{"formula": "WO2Cl2 on Si-terminated tetragonal WSi2(112) with 8.0 preadsorbed Cl atoms per nm²", "case": "in-plane cell area 1.24 nm²", "xc": "rev-vdW-DF2", "remark": "the surface itself rearranges; the layer rearranges into a higher form than its reference, and a lower one may exist; an adsorbed state may be short-lived; the layer has a lower arrangement that the search missed; may include a further rebuilding of the surface", "shortest bond from adsorbate W to surface Si [Å]": 2.54, "shortest bond from adsorbate W to surface W [Å]": 2.94, "shortest bond from adsorbate Cl to surface Si [Å]": 2.16, "shortest bond from adsorbate O to surface Si [Å]": 1.70, "shortest bond from adsorbate O to surface W [Å]": 2.17, "longest W-Cl bond length within the adsorbate [Å]": 2.60}